Computed values

- wurtzite gallium nitride (P6$_{3}$mc), Ir in an interstitial position, charge 0, spin 1/2, about Cs symmetry, nucleus: Ga with 4 N at 1.91 to 2.06 Å and 1 Ir at 2.43 Å, 2.43 Å from the atom with the most spin, mean of 2 alike: hybrid DFT (HSE06) (remark: the sign means little, as η is near 1) ⁶⁹Ga quadrupolar coupling constant C$_{Q}$ 26.6 MHz, asymmetry parameter of the electric-field-gradient (EFG) tensor 0.91